Simulation summary

Formula	Space group	System	Functional	Remark	Result
the reaction CH3N* → CH3* + N* on Sc/Si-terminated ScSi(010) (axes c < a < b)	-	-	r2SCAN+rVV10//rev-vdW-DF2	not checked against measurements	reaction energy (each species adsorbed separately) -0.51 eV
dissociation of adsorbed cyclo[CH₂CH₂CH₂CH₂CH₂CH] into cyclo[CH₂CH₂CH₂CH₂CHCH]* and H* on Ir(100)	-	-	RPBE//rev-vdW-DF2	-	activation barrier from the adsorbed reactant 0.43 eV
CH₃CH₂I adsorbed on PF₃-precovered Rh(111) with 3.0 PF₃ per nm²	-	cell cross-section 1.01 nm^2	optB88-vdW//rev-vdW-DF2	the same calculation in rev-vdW-DF2 missed its lab check on clean surfaces	adsorption energy (negative if bound) -1.47 eV; change in adsorption energy from the clean surface (positive if weaker) -0.15 eV
borosilicate glass with four B to 15 Si (modelled as Si30B8O72)	-	reaction B-O + HCl → B-Cl + H-O of one molecule with one B-O bond, at one 1.36 Å bond picked for a low transition state, with the attacked B bonded to 3 O, and the leaving O to 1 B and 1 Si at an angle of 138° to the bond	rev-vdW-DF2 on r2SCAN+rVV10 geometries	not checked against measurements; the glass is a bond-switching model	energy of the molecule beside the bond before it reacts (relative to the free gas and the empty glass) -0.42 eV
amorphous InGaZnO₄ with 6.9 × 10¹⁴ OH groups/cm²	-	reaction O-H* + InCp → O-In* + CpH (first ligand exchange), slab area 1.16 nm² per cell	transition-state theory on HSE06-D3(BJ)//r2SCAN+rVV10	r2SCAN+rVV10 missed its lab check on barriers; a higher saddle may lie on the way; one patch of a glass that a learned potential made	log10 of the rate constant of crossing the barrier in s⁻¹ (from the adsorbed state, 300 °C) 7.7; log10 of the rate constant of crossing the barrier in s⁻¹ (from the adsorbed state, 400 °C) 8.6
nitrided SiO₂ layer on (001)-oriented Si	-	added O atom (bonded to 1 H at 0.96 Å and 1 Si at 1.61 Å with an angle of 123°; 5.0 Å into the amorphous SiO2 from the interface) at a Si dangling bond (backed by three O) with added OH (charge 0; 5.4 Å into the amorphous SiO2 from the interface) in a stack	r2SCAN ΔSCF on HSE06 geometries	atoms' shifts narrowly missed their lab check; one small model of the interface	core-level O 1s binding-energy shift (relative to the mean line inside the amorphous SiO2 without the defect) -0.11 eV
the reaction N2H4* → 2 NH2* on Ru(0001) precovered with 1.3 dmpd per nm²	-	1.59 nm² cell, dmpd: 2,4-dimethylpentadienyl	harmonic transition-state theory on optB88-vdW//rev-vdW-DF2	the same calculation in rev-vdW-DF2 missed its lab check on clean surfaces' barriers; any barrier to entering the layer is left out	log10 of the reaction probability per collision from the gas (300 °C, if the layer doesn't block it) 0.0
adsorbate-free anatase TiO₂(101)	-	ordered monolayer of the phosphonic acid C12H24F3O3P (R-PO(OH)2 → RPO3H* + H*, R = 12,12,12-trifluorododecyl, H* on a surface anion), molecules packed at 3.45 per nm², 2 to a cell	rev-vdW-DF2	not checked against measurements	reaction energy per molecule (from the uncoated surface and the gas, negative if favourable) -3.07 eV; reaction energy per area (from the uncoated surface and the gas, negative if favourable) -10.6 eV/nm²
orthorhombic PdSi	Pnma, no. 62	freestanding [001]-oriented nanowire, 0.86 nm in diameter,, 24 atoms per unit cell, composition Pd₁₂Si₁₂, T = 300 K, transport along the wire axis	RPBE on rescaled r2SCAN geometries	not checked against measurements; partly reconstructed from the ideal cut	ballistic conductance (Fermi level shifted by -0.2 eV) 2.29 G₀; ballistic conductance (Fermi level shifted by -0.1 eV) 3.06 G₀; ballistic conductance (Fermi level shifted by +0.1 eV) 1.99 G₀; ballistic conductance (Fermi level shifted by +0.2 eV) 1.65 G₀
freestanding Hf₀.₅Zr₀.₅O₂ membrane with (001) faces and 6 cation layers, derived from the antipolar orthorhombic Pbca polymorph	-	indexed to a 10.0 × 5.2 × 5.1 Å unit cell, Hf and Zr on alternate planes, unpassivated slab, 2 La in place of Hf and 1 missing O per 53 Å² in-plane cell, dopants in the innermost layers	r2SCAN+rVV10	not checked against measurements; the doped film is only metastable	mean change on doping in the bond vectors of cation layer 1 (counted from the surface, mean of both faces) 0.11 Å; mean change on doping in the bond vectors of cation layer 2 (counted from the surface, mean of both faces) 0.24 Å; mean change on doping in the bond vectors of cation layer 3 (counted from the surface, mean of both faces) 0.39 Å
fluorine incorporated in place of oxygen in an amorphous In-Zn-O network (In-to-Zn ratio of 1 to 5)	-	charge state +1, fluoride ion, F–Zn bond lengths 2.02, 2.02 and 2.14 Å	r²SCAN	a learned potential made the glass	highest harmonic wavenumber of the defect's atoms, with the host held 362 cm-1; Bader charge of that F -0.80 e
one H substituting for O in amorphous In-Al-Zn oxide (In:Al:Zn = 3:1:2)	-	q = 0, H–Zn = 1.74 Å, H–In = 2.00 Å, nearest O at 2.85 Å from H	r²SCAN	a learned potential made the glass	Bader charge of H -0.47 e
cubic ordered In₀.₂₅Al₀.₇₅P	P-43m, no. 215	manganese substituting for indium (Mn_In), alloy with ordered site occupancies	r2SCAN with HSE06 band edges	this method missed its lab check	highest stable charge 1 e; lowest stable charge -1 e
non-crystalline In-Zn oxide of metal composition In:Zn = 2:1	-	In atom (bonded to 6 O; 3.89 Å from the defect) at an O vacancy holding two H (charge 0; as two H on metals; the missing O was bonded to 2 In and 2 Zn; nearest metals Zn at 2.1 Å, In at 2.3 Å, In at 2.5 Å, In at 3.0 Å and Zn at 3.3 Å)	r²SCAN	such values missed their lab check, which had only other elements; a learned potential made the glass; includes a lasting rearrangement of the glass	quadrupole coupling C_Q of ¹¹⁵In -76 MHz; field-gradient asymmetry η 0.76
conversion of surface-bound cyclo[CCHCH₂CH₂CHCHCH₂CH] to cyclo[CCH₂CH₂CHCCHCH₂CH] by O adatoms, with OH* as co-product, on Pt(111)	-	-	r2SCAN+rVV10//rev-vdW-DF2	not checked against measurements	reaction energy (each species adsorbed separately) -0.18 eV
the reaction Cu(cyclo[CCH2CH2CHCHCH2CH2CH])(hfac)* → Cu(hfac)* + cyclo[CCH2CH2CHCHCH2CH2CH]* on Al/Cu-terminated θ-CuAl2(101)	-	hfac: hexafluoroacetylacetonate	harmonic transition-state theory on rev-vdW-DF2	this method missed its lab check on barriers; the saddle has no imaginary mode on a rigid slab; the barrier may be too low, as DFT didn't follow the whole path	log10 of the forward rate constant in s⁻¹ (200 °C) 10.0; log10 of the forward rate constant in s⁻¹ (300 °C) 10.5; log10 of the forward rate constant in s⁻¹ (400 °C) 10.9; log10 of the backward rate constant in s⁻¹ (300 °C, per site at unit coverages) 4.6
cubic BAs	F-43m	Mn on B's site, net spin 4 μB at charge 0 and 5 μB at charge -1	HSE06	from an extrapolated curve; such barriers missed their lab check, and real ones can be far lower	classical capture barrier from the configuration-coordinate curves (hole capture at charge -1) 0.51 eV
anatase-phase TiO₂ with 1 Ti replaced by Sb and 1 O replaced by N in a cell of 16 formula units	-	min-energy config. found, stress = 0, SG Pm	r2SCAN+rVV10	not checked against measurements	share of O in the valence band edge 0.48; share of N in the valence band edge 0.40; share of Ti in the valence band edge 0.11; share of Ti in the conduction band edge 0.98
a-SiO₂ surface at a coverage of 4.1 OH/nm²	-	loss peak (mostly the symmetric C-H stretch of CH3 bonded to C) in the infrared difference spectrum (after less before, reacting groups only, field normal to the surface, 20 cm-1 line width) of the step O-H* + O-Ru(EtCp)* → (O)2Ru* + EtCpH (earlier: Ru(EtCp)(dmpd) binds at O-H and loses dmpd as Hdmpd; dmpd = 2,4-dimethylpentadienyl), supercell cross-section 1.5 nm²	r2SCAN+rVV10	not checked against measurements; one small patch, and a learned potential made the glass; the product may have lower forms	infrared intensity lost (per cell, as that of one line of the same height) 5.9 km/mol
the first transition state in the aqueous cleavage of the Ge-Si bond of GeH(OH)2-SiH3 (a cluster model of SiGe) by OH⁻ with N(CH3)4⁺	-	3 further explicit waters, etchant at 1 mol/L, its parts already together, associative path; at this point: Ge-O forms and 2 H transfers	ωB97M-V/SMD//B3LYP-D4	-	Ge-Si Wiberg bond order (bond to the leaving group) 0.94; intrinsic atomic orbital charge on the central Ge 0.99 e; intrinsic atomic orbital charge on the leaving Si 0.41 e; Ge-O Wiberg bond order (forming bond) 0.20
bare C54-TiSi2(001)	-	S atom (bonded to Si and Ti of the surface) of reacted SO2 (split into 2 × O (on Si and Ti) and S (on Si and Ti)), coverage 0.64 per nm²	r2SCAN+rVV10	the thin slab distorts; the surface is metastable, as it has a lower form; other products may be lower	bond length S-Si (to the surface) 2.24 Å; bond length S-Ti (to the surface) 2.29 Å; height above the adsorbate-free surface's top heavy atom 1.9 Å
bixbyite In₂O₃	-	gold substituting for indium (Au_In), charge +1, spin 1/2, on the In site with 6 O at a mean 2.18 Å, about Ci symmetry, nucleus: In with 6 O at 2.12 to 2.27 Å, 3.35 Å from the atom with the most spin, mean of 2 alike	PBEsol on HSE06 geometries	this charge is never the stable one; the isotropic part lacks core polarization	isotropic ¹¹⁵In hyperfine coupling a -10.4 MHz; axial ¹¹⁵In hyperfine coupling b (A∥ = a + 2b) 0.06 MHz
cubic rocksalt (B1) ZnO doped with zirconium on 4.17% of the cation sites, charge-balanced by vacancies on 4.17% of the cation sites	-	zero stress, one Zn₄₄Zr₂O₄₈ special quasirandom structure (SQS)	r2SCAN+rVV10	-	volume per cation site 19.38 Å³
trigonal Ta₂N	P-31m, no. 162	rhodium diffusing by the vacancy mechanism, Ta sublattice, paired with V_Ta, rich limits at the elemental references or the onset of spontaneous vacancy formation, other compounds not considered	optB86b-vdW on r2SCAN geometries	the same calculation in r2SCAN missed its lab check; diffusion in real samples may be far faster	activation energy of diffusion with equilibrium vacancies (Ta-rich) 5.43 eV; activation energy of diffusion with equilibrium vacancies (N-rich) 3.89 eV
c-Si	-	carbon interstitial neighboring substitutional bismuth (Cᵢ–Bi_Si), μ_tot(q = 0) = 1 μB, μ_tot(q = -1) = 0 μB	DD-r2SCAN	-	mass-weighted displacement ΔQ between the charge states (0/-1) 1.04 amu^½ Å; largest displacement of an atom between the charge states (0/-1) 0.10 Å
freestanding (110)-oriented tetragonal HfO₂ (P42/nmc) thin film with a thickness of 8 cation layers	-	bare slab, lateral cell dimensions optimized, areas based on the original cut, indices in the 3.6 × 3.6 × 5.2 Å basis	r2SCAN+rVV10	this method missed its lab check	change from the bulk in the spacing between cation layers 7 and 8 (counted from the face with the higher vacuum level) 4.5 %
monoclinic ZrO2	P21/c	Nb on Zr's site next to interstitial F, charge -2, spin 1, about C1 symmetry, nucleus: Zr with 7 O at 2.08 to 2.25 Å, 3.51 Å from the atom with the most spin	DD-PBE0 on HSE06 geometries	hardly checked against measurements for such a metal; the isotropic part is numerically unsure by about 3 MHz; the isotropic part lacks core polarization	isotropic ⁹¹Zr hyperfine coupling a -3.72 MHz
hexagonal La2O3	P-3m1	Fe on La's site, charge +1, spin 3, about Cs symmetry, nucleus: O with 1 Fe at 1.91 Å and 3 La at 2.50 to 2.62 Å, 1.91 Å from the atom with the most spin	HSE06	-	net p spin on the atom (in its PAW sphere) 0.144 electrons
c-BN	-	magnesium substituting for boron neighboring beryllium substituting for boron (Mg_B–Be_B), charge -1, spin 1/2, about Cs symmetry, nucleus: N with 4 B at 1.54 to 1.57 Å, 2.31 Å from the atom with the most spin, mean of 2 alike	PBEsol on HSE06 geometries	-	isotropic ¹⁴N hyperfine coupling a 4.59 MHz; axial ¹⁴N hyperfine coupling b (A∥ = a + 2b) 3.30 MHz; quadrupole coupling eQVzz/h of ¹⁴N 0.35 MHz; net spin on the atom (in its Voronoi cell) 0.052 electrons
amorphous As2Se3	-	reaction As-Se + HF → As-F + H-Se of one molecule with one As-Se bond, at one 2.49 Å bond picked for a low transition state, with the attacked As bonded to 3 Se, and the leaving Se to 2 As at an angle of 90° to the bond	r2SCAN+rVV10	a learned potential made the glass	zero-point correction to the energy of the molecule beside the bond before it reacts (relative to the free gas and the empty glass) 0.05 eV; zero-point correction to the transition-state energy (relative to the free gas and the empty glass) -0.06 eV; zero-point correction to the reaction energy (from the free gas and the empty glass) -0.01 eV
zinc-blende GaP	-	copper substituting for gallium (Cu_Ga), charge -1, spin 1/2, about C1 symmetry, nucleus: P with 1 Cu at 2.29 Å and 3 Ga at 2.32 to 2.35 Å, 2.29 Å from the atom with the most spin	PBEsol on HSE06 geometries	the isotropic part lacks core polarization; in a test radical the isotropic part was over 25% off the all-electron value	isotropic ³¹P hyperfine coupling a 30.7 MHz; axial ³¹P hyperfine coupling b (A∥ = a + 2b) 18.7 MHz
Al(CH₃)₂ adsorbed on the CH₃O-precovered Al-terminated Al₃Ta(110) surface (8.6 CH₃O/nm²)	-	cell cross-section 1.4 nm^2	optB88-vdW//rev-vdW-DF2	the same calculation in rev-vdW-DF2 missed its lab check on clean surfaces; the surface itself rearranges; the layer rearranges into a higher form than its reference, and a lower one may exist; an adsorbed state may be short-lived; the layer has a lower arrangement that the search missed; it binds differently on the clean surface	change in adsorption energy from the clean surface (positive if weaker) -0.13 eV